Simulation summary

Pt₂CuZn (Cmmm) by r2SCAN => λ 0.162, average distance an electron travels between collisions at 300 K 25.17 nm
Pt₇Cu (Fm3̄m) by r2SCAN => λ 0.480, average distance an electron travels between collisions at 300 K 6.367 nm